Computed values

Hf-doped 2H-MoTe₂ (P63/mmc) with 4.17% of Mo sites substituted (5.4×10²⁰ cm⁻³), bulk layered crystal, periodic array of neutral dopants, at the undoped r2SCAN+rVV10 lattice, a competing form, site symmetry -6m2 by r2SCAN+rVV10 (remark: not checked against measurements) => energy relative to the preferred form with site symmetry mm2 0.06 eV, mean nearest-neighbor distance of Hf 2.821 Å, displacement of Hf from the lattice site 0.00 Å, magnetic moment per dopant 1.96 μB